At the HSE06 level, Cu2ZnSnS4 in Pmn21 shows a theoretical band gap of 1.41 eV. At the r2SCAN level, Ni5AlAs in P4/mmm shows a formation energy of -0.39 eV per atom. At the MACE-MPA-0 (machine-learned potential) level, Sc4Sb2GeP in P-3m1 shows a volume of 22.4 Å³ per atom. According to PET-OMat-S (machine-learned potential), chalcopyrite CdSnAs2 in I-42d has a volume of 29.6 Å³ per atom. According to HSE03, CuTa2W5 in Pm (on the lattice of TiTa2W5) has a theoretical band gap of 0.00 eV. According to PET-MAD-S 1.6 (machine-learned potential), trigonal In6P3NSb2 in P3m1, No. 156 has a shear modulus (Hill average) of 23.44 GPa, a Young's modulus (Hill average) of 62.11 GPa, an elastic constant C11 of 88.09 GPa, an elastic constant C12 of 43.65 GPa, an elastic constant C13 of 38.18 GPa and an elastic constant C33 of 118.3 GPa. At the r2SCAN level, tetragonal TiV2CN2 in I4/mmm, No. 139 (remark: doubtful: it includes the strain energy of another functional's geometry) shows a formation energy of -1.11 eV per atom. At the r2SCAN+rVV10 level, orthorhombic CoNiFe6 in Cmmm, No. 65 (+4.5% shear strain between [010] and [100]) shows a net magnetic moment of 2.34 μB per atom.